Crystal; Symmetry; System; Theory; Remark; Result
eskolaite (Cr2O3); -; neutral Cr-site vacancy, Cr-rich; r2SCAN+U; -; formation energy 6.86 eV
monoclinic ZrO2; P21/c; Ba on Zr's site; HSE06; the host may rearrange around Ba_Zr(0); net spin moment (charge 0) 0 μB
monoclinic MgP4(001); P21/c; outermost layer Mg, subsurface P, from the bulk band edges; r2SCAN; -; ionization potential 4.09 eV
monoclinic HfO4Zr; Pc; Hf-site Ga neighboring Hf-site La, modeled as an ordered alloy; r2SCAN; the host may rearrange around Ga_Hf–La_Hf(0); binding energy (positive if they attract) (Ga_Hf(0) + La_Hf(0) → Ga_Hf–La_Hf(0)) 1.29 eV